Computed values

Task: estimate the HSE06 result for the F_{Se} defect in cristobalite-like germanium diselenide (I-42d).
Answer: F–Ge nearest-neighbour bond length for charge +1 2.00 angstrom, F dopant offset from the lattice site at q = +1 0.97 angstrom, F–Ge nearest-neighbour bond length for charge 0 1.76 angstrom, F dopant offset from the lattice site at q = 0 0.87 angstrom, F–Ge nearest-neighbour bond length for charge -1 1.75 angstrom and F dopant offset from the lattice site at q = -1 1.09 angstrom